r²SCAN+rVV10 predicts that HfCl4 adsorbed on a full inhibitor layer of octylphosphonic acid (bound by OctPO3H2 → PC8H18O3* + ½ H2; 5.4 per nm²), less one molecule per cell, on clean W(110) (A = 1.48 nm² per cell) (remark: the reference layer relaxed to a lower form) has a shortest distance from the molecule's Hf to an inhibitor's H of 2.82 Å, a height of the precursor's Hf above the undisturbed layer's top heavy atom of 2.7 Å and a net Bader charge of the adsorbed molecule of -0.11 e.

r²SCAN+rVV10 predicts that tetrakis(dimethylamido)hafnium adsorbed on a full inhibitor layer of butyltrihydroxysilane (bound by Si(nBu)(OH)3 → SiC4H11O3* + ½ H2; 5.4 per nm²), less one molecule per cell, on clean Cu(111) (A = 1.48 nm² per cell) (remark: the reference layer relaxed to a lower form) has a shortest distance from the molecule's Hf to an inhibitor's H of 3.25 Å, a height of the precursor's Hf above the undisturbed layer's top heavy atom of 3.2 Å and a net Bader charge of the adsorbed molecule of 0.02 e.

r²SCAN+rVV10 predicts that HfCl4 adsorbed on a full inhibitor layer of aniline (bound by aniline + OH* → C6H6N* + H2O; 4.6 per nm²) on hydroxyl-covered (-111) face of monoclinic-phase HfO₂ with 2.3 singly coordinated and 2.3 bridging OH species per nm² (A = 1.31 nm² per cell) has a shortest distance from the molecule's Hf to an inhibitor's H of 3.13 Å, a height of the precursor's Hf above the undisturbed layer's top heavy atom of 3.3 Å and a net Bader charge of the adsorbed molecule of 0.00 e.

r²SCAN+rVV10 gives tetrakis(dimethylamido)hafnium adsorbed on a full inhibitor layer of (dimethylamino)trimethylsilane (bound by SiMe3(NMe2) → SiC3H9* + C2H6N*; 1.1 per nm²) on (0001) face of ruthenium with atomic oxygen adsorbed in one of every four hcp hollows (2×2 periodicity) (A = 1.76 nm² per cell) a shortest distance from the molecule's Hf to an inhibitor's H of 3.10 Å, a height of the precursor's Hf above the undisturbed layer's top heavy atom of 1.9 Å and a net Bader charge of the adsorbed molecule of 0.01 e.